First-principles data

## Cu4Ni [I4/m]
EAM (force field) results
bulk modulus K: 134 GPa

## chalcopyrite CuBSe2 [I-42d], Bi substituting for Se, 5% Bi
DD-RSH-CAM results
remark: doubtful: a hybrid seldom loses a moment, so this one has probably kept a false state from its start
computed largest energy gap near the Fermi level: 1.630 eV
computed energy gap between occupied and unoccupied states: 0.000 eV
M_tot per cell: 0.000 μ_B
maximum local spin moment: 0.000 μ_B

## Ni-Zn compound Ni₄Zn [R3̄m, No. 166], (101̄1) surface plane, 4.3 Å film
PBEsol+SOC results
remark: doubtful: the cells may differ in a second way, such as a distortion that only some of them made, so their differences needn't come from the stated change
WF: 4.8 eV

## Mg2CdHg5Se2Te6 [P1]
HSE06 results
computed electronic band gap: 0.6 eV

## zirconium niobium carbide ZrNb₂C₃ [Immm, No. 71], (010) surface plane, 9.0 Å film
HSE12s+SOC results
remark: doubtful: it includes the strain energy of another functional's geometry
γ_surf: 1.6 J m-2

## HgGa₄Sb₄Se [Cm, No. 8], Sn-for-Sb substitution (site 4 of 4), 1 in 12
SCAN+rVV10 results
computed energy gap between occupied and unoccupied states: 0.000 eV

## Sn₃S₄Se₂ [C2/m, No. 12], 2D slab, 1 layer
LDA results
electron affinity: 5.3 eV

## Ba₄MgCuGe₄O₁₄ [P4̄, No. 81]
r²SCAN results
cell volume per atom: 16 Å³ per atom

## ZnAl₂O₄ spinel [Fd3̄m, No. 227], Br-for-O substitution, 1 in 16
MACE-MPA-0 (machine-learned potential) results
substitution energy E_sub: 5.6 eV

## CuAg₃Hg₂Sn₂Te₈ [C2, No. 5]
WC results
remark: doubtful: it includes the strain energy of another functional's geometry
mixing enthalpy with respect to I4̄2m Cu₂HgSnTe₄ and I4̄2m Ag₂HgSnTe₄: 1.049 meV atom⁻¹

## Ti2AlC MAX phase [P63/mmc], Rh substituting for Ti, 1 in 16
vdW-DF3-opt1 results
density of states within about 0.4 eV of the Fermi energy: 0.482 states/eV per atom

## O1-NiO2 [P-3m1], Co substituting for Ni, 1 in 9
r²SCAN+D3(BJ) results
a-axis length: 2.776 Å
c: 4.382 Å
mean dopant–neighbour distance over the 6 closest atoms: 1.857 Å
volume change per atom: -0.037 %

## Ca-Ni-In compound Ca₃Ni₄In₄ [I4̄3m, No. 217], (001) surface plane, 7.7 Å film
r²SCAN results
mean distance to the closest neighbouring atom: 2.663 Å
extent of the slab's atomic coordinates along the surface normal: 7.146 Å
shortest interatomic distance: 2.414 Å

## Ta-Ni-Zn compound TaNi₆Zn [P4/mmm, No. 123], Nb-for-Ta substitution, 1 in 4
PBEsol results
substitution energy E_sub: 0.3 eV

## barium tantalum ruthenium arsenide BaTaRuAs₂ [I4̄m2, No. 119]
PBEsol results
density of states within about 0.4 eV of the Fermi energy: 0.540 states/eV per atom

## CaPt3P [Pm], neutral Pt-on-Ca antisite, 30-atom cell
r²SCAN results
density of states within about 0.4 eV of the Fermi energy: 0.375 states/eV per atom